Formula	Space group	Case	Functional	Remark	Result	measured
Ca1 Cu2 Hf1 S4	I222, orthorhombic	at 3 GPa	PBEsol	-	reflectance at 589 nm 31.02 %; refractive index at 589 nm 3.030; extinction coefficient at 589 nm 1.153; refractive index at 193 nm 1.669; extinction coefficient at 193 nm 1.957	-
CuSn	I4/mmm	-	r²SCAN+rVV10	-	density of states within about 0.2 eV of the Fermi level 0.326 states/eV per atom; mean Fermi velocity 10.86 10⁵ m/s	-
Ta2IrAl3	P63/mmc	at 8 GPa	r2SCAN	-	density of states within about 0.4 eV of the Fermi level 0.473 states/eV per atom	-
Cl4 Cu2 Mg1	Ama2, orthorhombic	-	BEEF-vdW	doubtful: this method may have relaxed the cell to another structure than the given one	energy relative to the I-42m order 11.26 meV/atom	-
MnNiV2O7	C2	-4.5% uniaxial strain along [001]	PBE0	not the ground state	largest spin moment on one atom 4.530 μB	-
Co4 Cu1 Mo1	I422, tetragonal	-	WC	-	density of states within about 0.2 eV of the Fermi level 1.342 states/eV per atom; spin polarisation near the Fermi level -42.77 %; largest spin moment on one atom 0.889 μB	-
GeSe2	I-42d	on the lattice of GeS2	evGW0@r²SCAN	-	calculated smallest direct gap 2.048 eV	unstrained GeSe2 (P21/c): band gap = 2.5 eV (crystalline)
C1 K1 N1	Cc, monoclinic	at 2 GPa	DD-PBE0	-	calculated band gap 9.39 eV	-
In3 O6 Sc1	R-3, rhombohedral	-	WC	-	electron effective mass 0.24 electron masses	-
Au1 Cs1 Se3 U1	Cmcm, orthorhombic	-	PBEsol	-	density of states within about 0.4 eV of the Fermi level 1.018 states/eV per atom; spin polarisation near the Fermi level 99.11 %	-
Br2 Cl4 Se1 Tl2	I4/mmm, tetragonal	-	PBEsol	-	volume 27.1 Å³ per atom	-
As1 Mn3	P6322, hexagonal	-	WC	not the ground state	calculated band gap 0.00 eV	-
Sc4NbGa3	I4/mmm	-	MACE-MPA-0 (machine-learned potential)	-	formation energy -0.45 eV per atom	-
O2 Ru1	P42/mnm, tetragonal	strained +1.5% in shear between [110] and [001]	PET-OMAD-S (machine-learned potential)	-	energy relative to the unstrained cell 0.729 meV/atom; shear stress 1.528 GPa	-
Al1 Ga4 In1 N6	P3, trigonal	under uniaxial strain of -0.5% in the [0001] direction	r2SCAN	-	median energy of the optical transitions 7.957 eV; energy relative to the unstrained cell 0.346 meV/atom; uniaxial stress, positive in tension -1.634 GPa	-
Cd4 S5 Zn1	I-4m2, tetragonal	-	LDA	-	calculated smallest direct gap 1.033 eV	-